{"compound": "Pd2Co5NiGe4", "space_group": "#42", "method": "r2SCAN", "remark": "doubtful", "ΔEf [eV per atom]": -0.1}
{"compound": "Hf2Ge", "space_group": "#140", "method": "optB88-vdW", "ΔEf [eV per atom]": -0.6}
{"compound": "SrSnS2", "space_group": "#8", "method": "HSE06", "ΔEf [eV per atom]": -1.3}
{"compound": "In2Ga2P3Sb", "space_group": "#35", "method": "LDA", "remark": "doubtful: it includes the strain energy of another functional's geometry", "ΔEf [eV per atom]": -0.2}
{"compound": "Sc6AlN7", "space_group": "#139", "method": "HSE06", "ΔEf [eV per atom]": -1.9}
{"compound": "Mn3AgAs", "space_group": "#115", "method": "HSE06", "remark": "doubtful: it relaxed to a cell whose proportions differ from the given one's by over 8%", "ΔEf [eV per atom]": 0.1}
{"compound": "tantalum diarsenide", "space_group": "#180", "method": "OFR2", "ΔEf [eV per atom]": -0.1}
{"compound": "BeHgMg2Se4", "space_group": "R3m", "method": "PBEsol", "ΔEf [eV per atom]": -0.8}